DFT results

According to AMSET without the carriers' screening of phonons (r²SCAN's bands fitted to HSE06's, with spin-orbit coupling), KH [Fm-3m] has a μe (AMSET, 900 K) of 7 cm²/Vs, a peak n-type thermoelectric power factor S²σ at 900 K from AMSET of 7.3 μW/(cm K²), an AMSET thermopower at n = 10¹⁹ cm⁻³ and T = 900 K of -436 μV/K, a maximum n-type thermoelectric figure of merit at 900 K for an assumed κL of 0.45, an AMSET electron mobility along the second-best axis at 900 K of 7 cm²/Vs and a 1/τ_POP (electrons, pure crystal, 900 K) of 444.0 per ps.